First-principles data

tetragonal AgMg4La5 (space group P4/mmm) by r2SCAN meta-GGA => La 5d contribution to N(E_F) in states per eV per La atom 1.21, La 4f contribution to N(E_F) in states per eV per La atom 0.11, Ag 4d contribution to N(E_F) in states per eV per Ag atom 0.058
monoclinic ZnSr2SbP (space group P21/m) by r²SCAN+rVV10 => bulk modulus B 39 GPa
monoclinic TiK2O2S (space group C2/c) by HSE06 hybrid DFT => computed direct gap E_g^dir 3.88 eV, computed SOC-corrected band gap 3.84 eV
tetragonal Ga3AuBa2Ge4 (space group P-4m2) by r2SCAN meta-GGA => average atomic basin volume of barium from Bader analysis 25.7 Å^3, average atomic basin volume of gold from Bader analysis 25.2 Å^3, average atomic basin volume of gallium from Bader analysis 19.3 Å^3, average atomic basin volume of germanium from Bader analysis 23.3 Å^3
MgZn2In (space group Amm2) by r2SCAN meta-GGA => 450 nm reflectance 83 %, 550 nm reflectance 82 %, 633 nm reflectance 79 %, 650 nm reflectance 79 %
cubic Mg2Y (space group Fd-3m) by r2SCAN meta-GGA => ε_2^inter(0.5 eV) 121, ε_2^inter(0.75 eV) 47, ε_2^inter(1 eV) 34, ε_2^inter(1.25 eV) 17, ε_2^inter(1.5 eV) 9.9, ε_2^inter(2 eV) 8.9
monoclinic IrCeSr2O6 (space group P21/c), 193Ir Mössbauer effect by r2SCAN meta-GGA => Ir isomer shift relative to Ir metal -0.93 mm/s
tetragonal Au9Cu2Ba (space group I41/amd) by r2SCAN meta-GGA => avg. Bader charge (Ba) 1.43 e, avg. Bader charge (Cu) 0.37 e, avg. Bader charge (Au) -0.24 e
tetragonal Mn5V4Ta (space group P4/mmm) by r2SCAN meta-GGA => electric field gradient V_zz at Ta -3.19 ×10²¹ V/m², Ta-site field-gradient asymmetry parameter 0.00, Ta quadrupolar coupling magnitude 244 MHz, highest Ta NQR frequency 52.3 MHz
ScAu (space group Cmcm) by r2SCAN meta-GGA => avg. Bader charge (Sc) 1.65 e, avg. Bader charge (Au) -1.65 e
Hf3Zr3NbN8 (space group R-3m) by r2SCAN meta-GGA => G-modulus 168 GPa, elastic modulus (E) 411 GPa, Poisson ratio (ν) 0.22, theoretical density 9.17 g/cc, hydrostatic bulk modulus 246 GPa, A^U 0.13
monoclinic Mn2Ca2O2SeS (space group Cm) by r²SCAN + spin-orbit coupling => magnetocrystalline anisotropy energy per unit volume 0.088 MJ/m³, magnetic anisotropy ΔE 0.042 meV per magnetic atom
Sr(AsF6)2 (space group I-42d) by r2SCAN meta-GGA => ratio of bulk to shear moduli (K/G) 3.87, P-wave velocity V_P 1.76 km s⁻¹, v_t 0.77 km s⁻¹, Debye velocity 0.87 km s⁻¹, Debye temp. 100 K, minimum lattice thermal conductivity 0.27 W/m·K
tetragonal Au3NiHf2 (space group P4mm) by r2SCAN meta-GGA => intraband plasma frequency 3.50 eV, RMS Fermi velocity 6.10 ×10⁵ m/s, product of resistivity and mean free path 25.0 ×10⁻¹⁶ Ω m², lowest Drude plasma frequency 1.18 eV, Drude plasma energy (maximum over directions) 4.20 eV, figure of merit ρλ along the optimal transport axis 17.4 ×10⁻¹⁶ Ω m²
hexagonal Re5Dy12C15 (space group P-62m) by r2SCAN meta-GGA => ratio of absorption cross-section to particle volume for a small sphere suspended in water at wavelengths of 400 to 700 nm 12 μm²/μm³, ratio of absorption cross-section to particle volume for a small sphere suspended in water at wavelengths of 700 to 1350 nm 4.3 μm²/μm³
orthorhombic C2H6O6Sr (space group P212121) by r²SCAN + spin-orbit coupling => E_g (r2SCAN+SOC) 5.73 eV
tetragonal TiYAs (space group P4/nmm) by r2SCAN meta-GGA => 450 nm reflectance 37 %, 550 nm reflectance 43 %, 633 nm reflectance 43 %, 650 nm reflectance 43 %
TlBaCeBr6 (space group P-31c) by r²SCAN+U => magnetisation μ_0M 0.031 T
tetragonal Al2Zn2Ba (space group I4/mmm) by r2SCAN meta-GGA => avg. Bader charge (Ba) 1.18 e, avg. Bader charge (Zn) -1.02 e, avg. Bader charge (Al) 0.43 e
tetragonal V5CuLi4O15Cl (space group P4) by r²SCAN+U => depth of the opposite-spin VBM below the overall VBM 0.43 eV, E_CBM(opposite spin) − E_CBM 0.04 eV
CoNiCu (space group P3m1) by HSE06 hybrid DFT => computed bandgap 0.0 eV
TiVGa2 (space group P4/mmm) by r2SCAN meta-GGA => unscreened Drude plasma energy 3.87 eV, minimum Drude plasma frequency over polarization directions 3.76 eV, lowest plasmon energy ħω_pl 16.15 eV, solar absorptivity of the opaque material 47 %, T_lum (film thickness 10 nm) 26 %, width of the hyperbolic region 0.00 eV
tetragonal VCs3Br7 (space group P4/mbm) by r²SCAN+U+rVV10 => CBM effective mass 1.40 m_e
C40H24F4N2O8Rh2 (space group P-1) by r2SCAN meta-GGA => E_g (r2SCAN, no SOC) 1.04 eV
tetragonal V5CuK4O15Cl (space group P4) by r²SCAN+U => electric field gradient V_zz at K -1.31 ×10²¹ V/m², K-site field-gradient asymmetry parameter 0.88, K quadrupolar coupling magnitude 1.91 MHz, highest K NQR frequency 1.07 MHz, electric field gradient V_zz at Cu -21.4 ×10²¹ V/m², Cu-site field-gradient asymmetry parameter 0.00
orthorhombic ZnRuCoY2 (space group Imm2) by r2SCAN meta-GGA => Zn quadrupolar coupling magnitude 23.2 MHz, highest Zn NQR frequency 6.47 MHz
monoclinic Zn11RuLa (space group C2/m) by r2SCAN meta-GGA => ratio of absorption cross-section to particle volume for a small sphere suspended in water at wavelengths of 400 to 700 nm 13 μm²/μm³, ratio of absorption cross-section to particle volume for a small sphere suspended in water at wavelengths of 700 to 1350 nm 4.3 μm²/μm³
monoclinic Mn3FeP4O16 (space group Cm) by r²SCAN+U => E_f -2.3 eV/atom
C5H7Cl2NO2 (space group P21/c) by r²SCAN+rVV10 shifted to the HSE06 gap => refractive index n_b at 589 nm 1.67, index of refraction at 589 nm for light polarized 45° from the c-axis 1.73, refractive index at 589 nm for light polarized at 30° to a 1.95
monoclinic CoMn3B4 (space group Pm) by r2SCAN meta-GGA => E_f -0.4 eV/atom
tetragonal Pd3RhTi8 (space group P4/mmm) by r2SCAN meta-GGA => Ti 3d contribution to N(E_F) in states per eV per Ti atom 0.60, Rh 4d contribution to N(E_F) in states per eV per Rh atom 0.38, Pd 4d contribution to N(E_F) in states per eV per Pd atom 0.23
trigonal GaPdTlF6 (space group P312) by r2SCAN meta-GGA => m_e* in the ab plane 26 m_e